First-principles data

Task: estimate the r²SCAN result for Hf4NbC4 (I4/m).
Answer: lattice constant a 7.263 Å and lattice constant c 4.624 Å

Task: estimate the PBEsol result for the (001) surface of Ba2PN3 (P-1) (6.3 Å film).
Answer: electron affinity 0.8 eV

Q: What does r2SCAN+SOC give for the (10-11) surface of Pd6AuIn8 (R-3) (12.5 Å film)?
A: The density of states within about 0.2 eV of the Fermi level is 0.453 states/eV per atom.

Q: What does PET-OMAD-S (machine-learned potential) give for Al2Cu2Y (Fmmm, no. 69)?
A: The volume is 17 Å³ per atom.

Q: What does MACE-MPA-0 (machine-learned potential) give for Sc8AsP3Sb4 (I4/mmm)?
A: The shear modulus (Hill average) is 47.36 GPa, the Young's modulus (Hill average) is 117.1 GPa, the highest zone-centre vibration of the computed cell is 284.0 cm⁻¹, the energy of mixing from Sc2AsSb and Sc2PSb in the P4/mmm structure is -1.685 meV/atom, the Poisson's ratio (Hill average) is 0.237 and the longitudinal speed of sound in a polycrystal is 5.422 km/s.

Task: estimate the HSE06 result for the (110) W3V surface (Fm-3m, no. 225) (film 8.8 angstroms in thickness) (remark: doubtful).
Answer: density of states within about 0.2 eV of the Fermi level 0.481 states/eV per atom

Q: What does HSE06 give for the (100) surface of Pd6CuAl2 (Fmmm) (6.0 Å film) (remark: doubtful: it includes the strain energy of another functional's geometry)?
A: The surface energy is 1.5 J/m².

Task: estimate the HSE06 result for v_{P}[0] (site 4 of 7) in Ga5In3P7As (Cm, no. 8) (supercell of 32 atoms).
Answer: theoretical widest gap near the Fermi level 0.596 eV and theoretical gap between filled and empty levels 0.000 eV

Task: estimate the r²SCAN result for Ti_{Zn}[0] in AlZnTi2 (P4/mmm, no. 123) (32-atom cell, μi = μi(pure element)).
Answer: formation energy 1.0 eV

Q: What does r²SCAN give for KICl2 (C2/c, no. 15)?
A: The theoretical smallest direct gap is 2.632 eV.

Task: estimate the mBEEF result for the (11-20) Cu2Nb surface (P6/mmm, no. 191) (film 6.4 angstroms in thickness).
Answer: density of states within about 0.2 eV of the Fermi level 0.786 states/eV per atom

Task: estimate the PBEsol result for InCuAu3 (P21/c, no. 14).
Answer: density of states within about 0.4 eV of the Fermi level 0.279 states/eV per atom